Calculated properties

ordered Cs0.5Li0.5I [P4/nmm], +3% [001] uniaxial strain
functional: r2SCAN
remark: without LO-TO splitting
top zone-centre optical mode: 305 cm-1

L12 TiPd3 [Pm-3m], -1% biaxial strain in the (001) plane
functional: SevenNet-l3i5 (machine-learned potential)
remark: without LO-TO splitting
top zone-centre optical mode: 218 cm-1

Hf2SnPtSe8 [P2/m], -1.2% uniaxial strain along [100]
functional: r2SCAN+D3(BJ)
remark: without LO-TO splitting
top zone-centre optical mode: 249 cm-1

Ba4N2FCl [R-3m]
functional: PET-MAD-S 1.6 (machine-learned potential)
remark: without LO-TO splitting
top zone-centre optical mode: 409 cm-1

TiRhPtAu [Pmmm], on the lattice of ZrRhPtAu
functional: HSE06
remark: without LO-TO splitting
top zone-centre optical mode: 173 cm-1

GaHf4Si [I422]
functional: MACE-MPA-0 (machine-learned potential)
remark: without LO-TO splitting
top zone-centre optical mode: 223 cm-1

enargite-type Cu3PS4, (010) biaxial strain, ε = -0.5%
functional: r2SCAN
remark: without LO-TO splitting
top zone-centre optical mode: 500 cm-1
experiment: unstrained Cu3PS4 (Pmn21): highest zone-centre phonon = 539 cm⁻¹ (298 K, A' mode, IR and Raman)

NiPdIrTa [I-4m2]
functional: MACE-MPA-0 (machine-learned potential)
remark: without LO-TO splitting
top zone-centre optical mode: 191 cm-1